Formula; Space group; Case; Method; Mean nearest-neighbor separation [Å]; Slab thickness between the outermost nuclei [Å]; Shortest interatomic distance [Å]
Mn6Ge2P; No. 189; (10-10) surface, slab thickness = 21.9 Å; r2SCAN; 2.412; 20.66; 2.294